Calculated properties

| Compound | Functional | E − E<sub>start</sub> [eV] |
|---|---|---|
| Si: silicon with 1 C, 1 F and 1 H added, and 3 Si removed, in charge state −1, structure 3a7f00 | PBEsol | -2.67 |